Mg2Ni in Fm-3m / EAM (force field) / v_L (polycrystal) 4.417 km s⁻¹ / shear sound speed (polycrystalline) 1.392 km s⁻¹ / Debye temperature from elastic constants 168.1 K [measured: Mg2Ni (P6222): Debye temperature = 420 K (Ni-site Debye temperature only, from gamma-ray scattering, nuclear resonant photon scattering)]
ordered Ta0.25Nb0.75Co2Al in Pm-3m / MACE-MPA-0 (machine-learned potential) / v_L (polycrystal) 6.057 km s⁻¹ / shear sound speed (polycrystalline) 2.821 km s⁻¹ / Debye temperature from elastic constants 402.7 K
Rh12TiV3 in Im-3m / PET-MAD-S 1.6 (machine-learned potential) / v_L (polycrystal) 6.136 km s⁻¹ / shear sound speed (polycrystalline) 3.515 km s⁻¹ / Debye temperature from elastic constants 487.7 K
AuRh7 in Fm-3m / GFN1-xTB (tight binding) / v_L (polycrystal) 4.406 km s⁻¹ / shear sound speed (polycrystalline) 2.013 km s⁻¹ / Debye temperature from elastic constants 275.8 K
A15 columbium / MACE-MPA-0 (machine-learned potential) / v_L (polycrystal) 4.887 km s⁻¹ / shear sound speed (polycrystalline) 1.735 km s⁻¹ / Debye temperature from elastic constants 220.9 K [measured: Nb (Im-3m): longitudinal speed of sound = 5.03 km/s (ultrasonic), Debye temperature = 277 K (low-temperature limit); Nb (bcc, Im-3m): transverse speed of sound = 2100 m/s]
BeCd3S4 in P-43m / PET-MAD-S 1.6 (machine-learned potential) / v_L (polycrystal) 4.775 km s⁻¹ / shear sound speed (polycrystalline) 2.352 km s⁻¹ / Debye temperature from elastic constants 280.4 K
cubic silicon diphosphide / SevenNet-0 (machine-learned potential) / v_L (polycrystal) 6.507 km s⁻¹ / shear sound speed (polycrystalline) 3.266 km s⁻¹ / Debye temperature from elastic constants 435.0 K
InSnTa6 in Pm-3 / SevenNet-l3i5 (machine-learned potential) / v_L (polycrystal) 3.976 km s⁻¹ / shear sound speed (polycrystalline) 1.678 km s⁻¹ / Debye temperature from elastic constants 211.9 K
LaO12Ti7 in Im-3 / MACE-MPA-0 (machine-learned potential) / v_L (polycrystal) 7.519 km s⁻¹ / shear sound speed (polycrystalline) 3.001 km s⁻¹ / Debye temperature from elastic constants 453.0 K
beta-FeB in Pnma / r2SCAN / v_L (polycrystal) 8.051 km s⁻¹ / shear sound speed (polycrystalline) 4.843 km s⁻¹ / Debye temperature from elastic constants 792.5 K
HfPd3 in Pm-3m / PET-OMAD-S (machine-learned potential) / v_L (polycrystal) 4.718 km s⁻¹ / shear sound speed (polycrystalline) 2.609 km s⁻¹ / Debye temperature from elastic constants 347.4 K
CuTi in Pm-3m, on the lattice of CuHf / PET-OMat-S (machine-learned potential) / v_L (polycrystal) 4.403 km s⁻¹ / shear sound speed (polycrystalline) 2.257 km s⁻¹ / Debye temperature from elastic constants 293.3 K [measured: unstrained Cu0.5Ti0.5 (alloy, amorphous): Debye temperature = 326 K (calorimetric, melt-spun ribbon, from low-temperature T^3 term, pulse calorimetry)]
IrPd3 in Pm-3m / LDA / v_L (polycrystal) 5.126 km s⁻¹ / shear sound speed (polycrystalline) 2.496 km s⁻¹ / Debye temperature from elastic constants 346.3 K
Co5Hg in Cmmm / PBEsol / v_L (polycrystal) 5.185 km s⁻¹ / shear sound speed (polycrystalline) 2.698 km s⁻¹ / Debye temperature from elastic constants 394.1 K
KNaRbSb in P-6m2 / PBEsol / v_L (polycrystal) 3.017 km s⁻¹ / shear sound speed (polycrystalline) 1.766 km s⁻¹ / Debye temperature from elastic constants 172.6 K
FeNi2Pt3 in Cmmm / r2SCAN / v_L (polycrystal) 4.845 km s⁻¹ / shear sound speed (polycrystalline) 2.563 km s⁻¹ / Debye temperature from elastic constants 359.2 K
CoNiY2 in P4/mmm / PBEsol / v_L (polycrystal) 4.702 km s⁻¹ / shear sound speed (polycrystalline) 2.465 km s⁻¹ / Debye temperature from elastic constants 311.9 K
Hg3S4Sn in Pm-3m / PET-MAD-S 1.6 (machine-learned potential) / v_L (polycrystal) 3.419 km s⁻¹ / shear sound speed (polycrystalline) 1.550 km s⁻¹ / Debye temperature from elastic constants 186.5 K
AsCoPt in F-43m / PET-OMat-S (machine-learned potential) / v_L (polycrystal) 4.123 km s⁻¹ / shear sound speed (polycrystalline) 1.492 km s⁻¹ / Debye temperature from elastic constants 203.2 K
InIr7 in Fm-3m / SevenNet-0 (machine-learned potential) / v_L (polycrystal) 4.500 km s⁻¹ / shear sound speed (polycrystalline) 1.918 km s⁻¹ / Debye temperature from elastic constants 261.0 K
AlRhRuTi in F-43m / PET-OMat-S (machine-learned potential) / v_L (polycrystal) 6.495 km s⁻¹ / shear sound speed (polycrystalline) 3.639 km s⁻¹ / Debye temperature from elastic constants 499.2 K
In2Pu in Fd-3m / PET-OMat-S (machine-learned potential) / v_L (polycrystal) 2.949 km s⁻¹ / shear sound speed (polycrystalline) 1.692 km s⁻¹ / Debye temperature from elastic constants 188.9 K
YScZnIn in P-43m / PBEsol / v_L (polycrystal) 4.555 km s⁻¹ / shear sound speed (polycrystalline) 2.571 km s⁻¹ / Debye temperature from elastic constants 304.8 K
CoInMgZr in F-43m, constrained to the MgZrIrIn lattice / PBEsol / v_L (polycrystal) 4.515 km s⁻¹ / shear sound speed (polycrystalline) 2.343 km s⁻¹ / Debye temperature from elastic constants 300.2 K